Simulation summary

With r²SCAN, we obtain for interstitial Ag in 4H-SiC (P63mc) (in the lowest form on its migration path) (remark: a rival form or path lies close; not checked against measurements) a relaxation volume (charge +1, Fermi level at the valence band top) of 19.1 Å³ and a relaxation volume (charge +1, Fermi level at the conduction band bottom) of 19.4 Å³.

Calculations on the Al–vacancy pair (V<sub>Si</sub>–Al<sub>Si</sub>) in elemental silicon (lowest-energy structure on the migration pathway) with r²SCAN (remark: this method missed its lab check) yield a relaxation volume (charge 0) of -19.9 Å³.

With DD-r²SCAN, we obtain for Co at an interstitial site in monoclinic hafnium dioxide (most stable configuration of each charge state) (remark: not checked against measurements) a relaxation volume (charge +2, Fermi level at the valence band top) of 5.1 Å³ and a relaxation volume (charge +2, Fermi level at the conduction band bottom) of 7.6 Å³.